Calculated properties

Compound; Space group; System; Method; Remark; Result
gas-phase reaction AsH2(OiPr) → AsH2(OH) + propene; -; -; ωB97M-V//PBE0-D3(BJ); not checked against measurements; "ΔH(298 K) of reaction 68.6 kJ/mol; G(products) − G(reactants) at 298 K and 1 bar 18 kJ/mol; G(products) − G(reactants) at 500 K and 1 bar -17 kJ/mol; G(products) − G(reactants) at 700 K and 1 bar -51 kJ/mol"
amorphous hydrogenated silicon carbonitride (a-SiCN:H) containing 39 at.% hydrogen (Si₃₆N₂₂C₂₈H₅₄ model); -; reaction Si-C + HCl → Si-Cl + H-C of one molecule with one Si-C bond, at one 1.89 Å bond picked for a low transition state and for a low product, with the attacked Si bonded to 1 H, 1 N and 2 C, and the leaving C to 1 H and 3 Si at angles of 90°, 110° and 146° to the bond; r2SCAN+rVV10; "the glass is a bond-switching model; the highest of 2 saddles"; ZPE(TS) − ZPE(free gas) − ZPE(empty glass) 0.09 eV
amorphous oxide of In and Zn in the atomic ratio 1:3; -; "H atom (neighbours Zn at 1.60 Å (which has 3 O), Zn at 1.73 Å (4 O); nearest O at 2.71 and 2.76 Å) at an O vacancy holding two H (charge +2; as one H on metal and a hydroxyl; the missing O was bonded to 2 In and 2 Zn; nearest metals Zn at 1.8 Å, Zn at 2.3 Å, In at 2.5 Å, In at 2.6 Å and Zn at 2.8 Å)"; HSE06 on r2SCAN geometries; "such values missed their lab check, which had only other elements; a learned potential made the glass; the sign means little, as η is near 1"; "²H quadrupolar coupling constant (C_Q) 0.050 MHz; η (EFG) 0.92"
silicon nitride Si-N scission by OH⁻ with N(CH₃)₄⁺ (aqueous, cluster model Si(NHSiH₃)₂(OH)-NHSiH₃); -; associative reaction path, 1 M etchant as a preformed complex, 3 added explicit waters; ωB97M-V/SMD//B3LYP-D4; "this method missed its lab check; ωB97M-V's Si-N barriers are far below those from measured etch rates"; "ΔG‡ at 25 °C (maximum rise in G from the reactants or any prior minimum) 60.7 kJ/mol; base-10 logarithm of the per-bond Eyring rate in s⁻¹ at 25 °C and a pre-associated etchant concentration of 1 mol L⁻¹ 2.2"
Ga₂O₃ in the amorphous phase; -; "Ga atom (neighbours O at 1.85, 1.90, 1.98 and 2.24 Å; nearest metal Ga at 3.00 Å; 1.95 Å from the defect) with the most spin in its sphere at an O vacancy (charge +1; the missing O was bonded to 3 Ga; nearest metals Ga at 1.7 Å, Ga at 2.0 Å, Ga at 2.3 Å, Ga at 3.3 Å and Ga at 3.3 Å)"; r2SCAN; "a learned potential made the glass; this form is never the stable one in HSE06"; "integrated s spin density within the atom's PAW sphere 0.082 electrons; p-orbital spin population in the atom's PAW sphere 0.087 electrons; atomic d spin population ρ_d within the PAW radius 0.013 electrons"
pseudomorphic Mo overlayer on W(100); -; 2-layer film; r2SCAN+rVV10; the slab's magnetism may be an artefact; "work function (WF) 3.90 eV; nearest-neighbor distance from the first layer to substrate W 2.76 Å; q_Bader per atom (first layer) 0.12 e; absolute Hirshfeld spin moment per atom of the top layer 0.04 Bohr magnetons; E_d − E_F of the surface layer 0.04 eV"
bare Mo(110); -; one impact of a neutral 5 eV H atom, incident along the normal, on a line that passes 0.87 Å from Mo at the top and 0.84 Å from Mo 2.1 Å below the top, slab at 0 K, depths below the host's highest atom, negative above it; r2SCAN molecular dynamics; "the total energy wasn't well conserved; one trajectory, not a mean; leaves out the loss to the electrons, which may be larger"; "instantaneous slab kinetic energy (t = 0.3 fs) 0.00 eV; instantaneous slab kinetic energy (t = 2.1 fs) 0.00 eV; instantaneous slab kinetic energy (t = 3.8 fs) 0.00 eV; instantaneous slab kinetic energy (t = 5.6 fs) 0.01 eV; instantaneous slab kinetic energy (t = 5.9 fs) 0.01 eV; instantaneous slab kinetic energy (t = 7.7 fs) 0.08 eV"
H2Se adsorbed on bare NiAl(110); -; coverage 1.08 per nm², intact; vdW-DF2; "the same calculation in r2SCAN+rVV10 missed its lab check; at best metastable, as a reacted form is lower in r2SCAN+rVV10"; adsorption energy E_ads (negative = exothermic) -0.23 eV
Rh; Fm-3m; Re substituting for Rh at an intrinsic stacking fault (ISF) on (111); RPBE on r2SCAN geometries; not checked against measurements; ΔE_seg (site adjacent to the fault plane, nearest position, negative = segregation favored) -0.111 eV
rock-salt ZrN; Fm-3m; C migration by the interstitial mechanism, path: the lowest for long-range travel; RPBE; not checked against measurements; "lowest principal value of the elastic dipole difference, saddle point minus orientation-averaged ground state (positive = expansive) -1.5 eV; ΔP_2 (ΔP_1 ≤ ΔP_2 ≤ ΔP_3), principal values of the saddle-point elastic dipole minus the orientation-averaged ground-state dipole, positive = expansive 2.7 eV; largest principal value of the saddle-point elastic dipole tensor relative to the orientationally averaged ground-state dipole tensor (positive for lattice expansion) 2.7 eV"
rutile TiO₂; P4₂/mnm; point defect Auᵢ; r2SCAN with HSE06 band edges; a lower state may be missing; "zero-phonon line energy E_ZPL for capture of a hole by the defect with charge +1 1.71 eV; Franck–Condon shift for hole capture at charge +1 1.15 eV; average vibrational quantum for hole capture by a center of charge +1 42 meV; classical barrier for nonradiative hole capture in charge state +1 0.07 eV"
N-incorporated SiO₂ on the polar surfaces of 4H-SiC; -; "Si atom (bonded to 4 O at 1.61 to 1.65 Å; 2.8 Å from the defect's centre; 2.1 Å into the amorphous SiO2 from the interface at the C face (000-1) of 4H-SiC) at interstitial O (charge 0; 0.5 Å into the 4H-SiC from the interface at the C face (000-1) of 4H-SiC) in a stack"; r2SCAN ΔSCF on HSE06 geometries; "atoms' shifts narrowly missed their lab check; one small model of the interface; a lower structure may be missing; the frozen core made Si's shifts 12% too large in test molecules"; ΔBE (Si 2p, same atom, with defect minus without) 0.04 eV
rhombohedral GeTe; -; point defect Tiᵢ; G0W0@r2SCAN + r2SCAN+rVV10 relaxation energies; "a lower state may be missing; spin-orbit coupling matters here, and is left out; less sure for a partly filled d or f shell; a charge may not be stable; not converged with the cell's size; not checked against measurements"; (+4/+3) thermodynamic transition level above the valence band edge 0.11 eV
clean (0001) facet of α-phase Al₂O₃; -; ordered monolayer of the sulfonic acid C4H10O3S (R-SO3H → RSO3* + H*, R = butyl, H* on a surface anion), areal density 2.56 nm⁻², 1-molecule supercell; r2SCAN+rVV10 on rev-vdW-DF2 geometries; "this kind of calculation missed its lab check; such changes were mostly too negative"; work function change upon coating (vacuum level shift, no band bending) 0.16 eV
the gas-phase ion-pair formation e⁻ + BF(OH2) → B(OH2)⁺ + F⁻ + e⁻; -; -; PBE0-D3(BJ)//ωB97X-D3(BJ); "not checked against measurements; the neutral has a lower form"; thermochemical threshold at 0 K 10.58 eV
cubic BP; -; point defect Zr(B), net charge +1, off-centre Zr in the optimised geometry; HSE06; from a small supercell, whose images affect the defect strongly; "length of each of the 3 shortest Zr–P contacts, counting neighbors of Zr and of its unrelaxed position 2.32 Å; longitudinal force constant between Zr and each of the 3 nearest P atoms neighboring it or its starting site 18.0 eV/Å²; length of each of the 3 shortest Zr–B contacts, counting neighbors of Zr and of its unrelaxed position 2.57 Å; longitudinal force constant between Zr and each of the 3 nearest B atoms neighboring it or its starting site 3.0 eV/Å²; distance r(Zr–P) to the 4th nearest P (counting atoms neighbouring Zr or its site before relaxation) 2.73 Å; stretching constant k(Zr–P) for the 4th nearest P among atoms neighboring Zr or its starting site 4.8 eV/Å²"